DFT results

the reaction Ni(dmap)2(g) + 2 SiH3CH3(g) → NiSi2(s) + CH3N(CH3)CH2C(CH3)O(g) + CH3NCH2(g) + HCHO(g) + C2H2(g) + 5 H2(g) + 2 CH3(g), dmap: 1-dimethylamino-2-propoxide; CCSD(T) with measured sublimation enthalpies and rev-vdW-DF2's formation energy of the solid; Δ_rH(298 K) 7.93 eV
dissociation of gaseous Fe(NO)2⁻ into Fe(NO) and NO⁻; ωB97M-V//ωB97X-D3(BJ) (remark: not checked against measurements; spin-contaminated; a species has a lower electronic state than the one used; a ground state's spin is unsure; the ion may have a lower form); reaction energy for dissociation at 0 K 3.26 eV
monoclinic (P21/c) Hf0.5Zr0.5O2 with Ce on 6.25% of the cation sites, clamped to the polar phase's (001) plane at -2% biaxial strain, in its own lowest orientation, one quasi-random Hf15Zr15Ce2O64 cell; r²SCAN+rVV10; cell angle beta 97.7 °; crystal volume per cation-sublattice site 34.13 Å³; mean in-plane stress (tensile positive) -9.7 GPa
P replacing Si at the (011) twin boundary in C54-phase TiSi2, area per solute 1.13 nm², axis convention a < b < c; r²SCAN (remark: not checked against measurements; the fracture surfaces are metastable); effect of solute on work of separation, per solute atom, Rice-Wang (positive = cohesion-enhancing, negative = embrittling), ground-state solute site on either fracture surface -0.52 eV; change in the Griffith work of interfacial separation due to the solute (most stable site on either fracture surface) -0.07 J/m^2; FS segregation energy of the solute from a substitutional site in bulk TiSi2, minimum-energy site on either fracture surface (negative = bound) -0.49 eV